1. Al3In3P3Sb2As [Pmm2, no. 25]: r²SCAN bulk modulus 64 GPa
2. InAlO3 [R32, no. 155]: GGA-PBEsol bulk modulus 201 GPa
3. Rh4ZnMgO8 [F-43m, no. 216]: GGA-PBE bulk modulus 172 GPa
4. LuGdO3 [P3m1, no. 156]: MACE-MPA-0 (machine-learned potential) bulk modulus 152 GPa